First-principles data

rock-salt PbSe by DFT (PBEsol) → mean lattice thermal conductivity at 300 K 2.024 W/(m K), mean lattice thermal conductivity at 300 K with a single isotope of each element 2.035 W/(m K); vs experiment: thermal conductivity 1.7 W/(m K) (298 K, lattice part)
delafossite CuScO2 in R-3m, #166 by DFT (PBEsol) (remark: doubtful) → mean lattice thermal conductivity at 300 K 14.33 W/(m K), lattice thermal conductivity along the c axis at 300 K 15.29 W/(m K), mean lattice thermal conductivity at 300 K with a single isotope of each element 14.50 W/(m K)